DFT results

wurtzite AlN (P63mc), P on Al's site, charge +2, no free-carrier scattering, 1e20 defects/cm³, averaged over directions | PBEsol (partly with r2SCAN force constants) + T-matrix and Boltzmann transport (remark: the same calculation in r2SCAN missed its lab check on dopants that give free carriers; the defect's scattering is probably a little low) | lattice thermal conductivity at 300 K (with only the defect's force-constant change) 233 W/(m K)
3C-carborundum, boron interstitial, q = +3, no scattering by free electrons or holes | HSE06 (partly with r2SCAN force constants) + T-matrix and Boltzmann transport (remark: the same calculation in r2SCAN missed its lab check on dopants that give free carriers; the defect's scattering is probably a little low; may not be converged in the phonon mesh) | lattice thermal conductivity at 300 K (1e17 defects/cm³) 541 W/(m K) | lattice thermal conductivity at 300 K (1e18 defects/cm³) 536 W/(m K) | lattice thermal conductivity at 300 K (1e19 defects/cm³) 496 W/(m K) | lattice thermal conductivity at 300 K (1e20 defects/cm³) 363 W/(m K) | lattice thermal conductivity at 300 K (1e21 defects/cm³) 214 W/(m K)